Simulation summary

Calculations on the (100) surface of Ti2TaNb8 (C2/m) (11.6 Å film) with hybrid DFT (HSE06) yield a calculated band gap E_g of 0.00 eV.

Calculations on Hf2CrMn3 (R-3m) with PBEsol+DMFT yield a max. long-lived d moment (PM state) of 0.671 Bohr magnetons, an instantaneous d-shell moment (maximum over sites) of 2.126 Bohr magnetons and a mass enhancement m*/m of 1.633.

Calculations on the (100) Ta4Ru surface (I4/m, #87) (t_film = 7.2 Å) with HSE12s yield a work function Φ of 3.88 eV.

With hybrid DFT (HSE06), we obtain for In-site Ge in antiperovskite Ti3InN (substitution level 1/8) a calculated ε(lowest unoccupied) − ε(highest occupied) of 0.000 eV.

With OFR2, we obtain for the (010) ordered Ta0.5Nb0.5Co surface (P21/m, #11) (t_film = 5.9 Å) a work function Φ of 4.37 eV.

Calculations on S-site Br (site 6 of 7) in a sheet of ordered HfS1.4Se0.6 (substitution level 1/14) with HISS (remark: doubtful) yield a work function Φ of 4.70 eV.

Calculations on the (010) Y3Ni2Si2 surface (Immm, #71) (t_film = 4.1 Å) with DFT (r2SCAN) yield an average distance from each atom to its closest neighbor of 2.447 angstrom, a distance between the top and bottom atomic planes of the slab of 2.846 angstrom and a shortest interatomic contact of 2.268 angstrom.

Calculations on ordered Y4CSe0.5S1.5 (C2/m, #12) with DFT (r2SCAN) yield a volume per atom of 23.2 Å³/atom.

Calculations on TiIrCo4 (F-43m, #216) with BEEF-vdW (remark: doubtful: it includes the strain energy of another functional's geometry) yield an E_f of -0.20 eV atom⁻¹.

Calculations on the (110) Mn2AlSi surface (P4/mmm, #123) (t_film = 4.1 Å) with DFT (r2SCAN) yield a density of states within about 0.2 eV of the Fermi energy of 0.668 states/eV per atom, an electron spin polarization in an energy window around E_F of -42.34 % and a maximum local spin moment of 3.425 Bohr magnetons.

With DFT (PBEsol), we obtain for the (010) La2Mo2C3 surface (C2/m, #12) (t_film = 3.4 Å) a work function Φ of 2.22 eV.

Calculations on Y-site Sc (6-fold site) in YNi3Ga2 (P6/mmm, #191) (substitution level 1/6) with hybrid DFT (HSE06) yield a density of states within about 0.4 eV of the Fermi energy of 0.402 states/eV per atom.

Calculations on Li2CuPS4 (Aem2, #39) with PET-OMat-S+D3(BJ) (machine-learned potential) yield a θ_D from the mean sound velocity of 338.7 K.

With DFT (r2SCAN), we obtain for the (100) TaW4 surface (I4/m, #87) (t_film = 10.7 Å) an average distance from each atom to its closest neighbor of 2.679 angstrom, a distance between the top and bottom atomic planes of the slab of 9.504 angstrom and a shortest interatomic contact of 2.583 angstrom.

With PBEsol+DMFT, we obtain for a neutral Co-on-Cr antisite defect in CrCo3 (P63/mmc, #194) (supercell of 24 atoms) a max. long-lived d moment (PM state) of 0.780 Bohr magnetons and an instantaneous d-shell moment (maximum over sites) of 2.065 Bohr magnetons.

Calculations on the (100) ordered MnP0.5As0.5 surface (Pmn21, #31) (t_film = 9.7 Å) with DFT-LDA yield a density of states within about 0.2 eV of the Fermi energy of 0.531 states/eV per atom, an electron spin polarization in an energy window around E_F of -38.79 % and a maximum local spin moment of 3.180 Bohr magnetons.